First-principles data

When a 2D sheet of gallium selenide is calculated with WC, the ionization energy is 5.88 eV.